Simulation summary

We ran PBEsol on r2SCAN geometries on Pd_i migration in niobium carbide [Fm-3m, No. 225] (remark: not checked against measurements; the ideal crystal is unstable in this method) and found that its migration barrier (in all three dimensions) is 3.02 eV, its solution energy at the highest saddle (against bulk Pd) is 9.84 eV, its energy of the true interstitial above the lowest form, where it takes a host atom's site is 1.03 eV and its migration barrier as a true interstitial, never resting on a host atom's site is 1.99 eV.